DFT results

compound  symmetry  functional  result
KMnPaSe4  P21/m  r2SCAN+rVV10  average Bader volume of K 22.2 Å³; average Bader volume of Mn 13.4 Å³; average Bader volume of Pa 20.5 Å³; average Bader volume of Se 34.2 Å³
TlCaAsCl₆  P312, no. 149  r2SCAN+rVV10  E_above_hull 73 meV per atom; cohesive energy 3.27 eV per atom; density ρ 3.29 g cm⁻³; formation energy with SOC -1.525 eV per atom
Mg4(CN2)N2  Pnma  HSE06  calculated bandgap 3.23 eV
KTi₃Bi₅  P6/mmm, no. 191  r2SCAN+rVV10  absorption cross section per particle volume (C_abs/V) for a small sphere immersed in water, 400 to 700 nm 15 μm²/μm³; absorption cross section per particle volume (C_abs/V) for a small sphere immersed in water, 700 to 1350 nm 6.9 μm²/μm³
GdTc₄Ge₂  Cmmm, no. 65  r2SCAN  electron occupation of the 4s subshell per germanium atom 1.3; normalized first moment of the occupied Ge 4s projected density of states about E_F -9.18 eV; electron occupation of the 4p subshell per germanium atom 3.0; normalized first moment of the occupied Ge 4p projected density of states about E_F -3.23 eV
Y₆GaS₅  C2/m, no. 12  r2SCAN  real dielectric function ε_1(633 nm) -0.63; imaginary dielectric function ε_2(633 nm) 8.1
Ag₂Al₂Te₃Se  C2, no. 5  r2SCAN+rVV10 shifted to the HSE06 gap  n at 589 nm along the indicatrix axis 31° from the crystallographic c axis 2.95; real part of the refractive index for E ∥ b at 589 nm 2.95; index of refraction at 589 nm along a principal axis tilted 58° from a 3.00
LiBaB₉O₁₅  R3c, no. 161  r2SCAN  formation enthalpy -2.70 eV per atom